Computed values

substitutional lithium on an ruthenium site in a-Ru70Ta30, avg. over sites by PBEsol on r2SCAN geometries (remark: the same calculation in r2SCAN missed its lab check; a learned potential made the glass; only 2 sites gave a value; sites were chosen for an easy hop of the host's atom) → Q − Q_self for the vacancy hop, with Ru as the self-diffusing atom (barrier difference less binding) -0.44 eV